{"compound": "CdSnS", "space_group": "P21/m", "method": "LDA", "average DOS within approximately ±0.2 eV of the Fermi level [states/eV per atom]": 0.272}
{"compound": "WGeO4", "space_group": "P4/mmm", "method": "SCAN", "average DOS within approximately ±0.2 eV of the Fermi level [states/eV per atom]": 0.555}
{"compound": "AuCd-type PtMo", "method": "revTPSS", "average DOS within approximately ±0.2 eV of the Fermi level [states/eV per atom]": 0.723, "mean Fermi speed [10⁵ m/s]": 3.736}
{"compound": "Zn2GeAs3", "space_group": "Cm", "method": "HSE06", "average DOS within approximately ±0.2 eV of the Fermi level [states/eV per atom]": 0.257}
{"compound": "BePbSTe", "space_group": "R3m", "system": "0.5 GPa", "method": "r²SCAN", "average DOS within approximately ±0.2 eV of the Fermi level [states/eV per atom]": 0.260}
{"compound": "Mo2TaSe6", "space_group": "Cm", "system": "(001) in-plane biaxial strain of -2.4%, no out-of-plane cell relaxation", "method": "r²SCAN+D3(BJ)", "average DOS within approximately ±0.2 eV of the Fermi level [states/eV per atom]": 0.404, "E(ε) − E(0) [meV per atom]": 18.11, "average in-plane normal stress (+ tensile, − compressive) [GPa]": -5.903}
{"compound": "Zr2WRu3Si3", "space_group": "Amm2", "system": "+3% biaxial strain in the (001) plane, other dimensions held", "method": "PBEsol", "average DOS within approximately ±0.2 eV of the Fermi level [states/eV per atom]": 0.625, "E(ε) − E(0) [meV per atom]": 39.74, "average in-plane normal stress (+ tensile, − compressive) [GPa]": 13.27}
{"compound": "Al4NiTi", "space_group": "F222", "method": "r²SCAN+rVV10", "average DOS within approximately ±0.2 eV of the Fermi level [states/eV per atom]": 0.718}
{"compound": "Al3Ni2Ir3Ti2", "space_group": "P4mm", "method": "r²SCAN+rVV10", "average DOS within approximately ±0.2 eV of the Fermi level [states/eV per atom]": 0.631}
{"compound": "NiRuNbHf", "space_group": "P4mm", "method": "TASK", "remark": "doubtful", "average DOS within approximately ±0.2 eV of the Fermi level [states/eV per atom]": 0.873}
{"compound": "Al4CuIrBa2", "space_group": "Amm2", "system": "biaxially strained by +2.4% in the (100) plane", "method": "PBEsol", "average DOS within approximately ±0.2 eV of the Fermi level [states/eV per atom]": 0.604, "E(ε) − E(0) [meV per atom]": 8.044, "average in-plane normal stress (+ tensile, − compressive) [GPa]": 2.334}
{"compound": "Re2Se3Te", "space_group": "P3m1", "method": "LDA", "average DOS within approximately ±0.2 eV of the Fermi level [states/eV per atom]": 1.028}